Computed values

Formula & System & Functional & Remark & Result \\
\hline
Mg-Ti co-doped wurtzite AlN with 8.33% Mg and 8.33% Ti on the cation sites & no applied stress, one SQS realization with cell contents Al₄₀Mg₄Ti₄N₄₈, uniformly poled (one domain) & PBEsol & the same calculation in r2SCAN+rVV10 missed its lab check & piezo coefficient d33 9.7 pm/V; piezo coefficient d31 -3.6 pm/V; piezo coefficient d15 -2.8 pm/V; effective thin-film piezoelectric constant d33,f, clamped in plane, along c 6.78 pm/V \\
Ge- and Ti-codoped o-Hf₀.₅Zr₀.₅O₂ (Pca2₁), Ge at 3.12% and Ti at 3.12% of the cation sublattice & fully relaxed, one Hf₁₅Zr₁₅GeTiO₆₄ special quasirandom structure (SQS), single-domain, x_1 along the long axis and x_3 along P, with P referenced to fluorite & r2SCAN & not checked against measurements & piezo coefficient d33 -2.1 pm/V; piezo coefficient d31 -9.1 pm/V; piezo coefficient d32 -2.2 pm/V; piezo coefficient d15 -8.1 pm/V; piezo coefficient d24 10.1 pm/V; effective thin-film piezoelectric constant d33,f, clamped in plane, along c -4.61 pm/V \\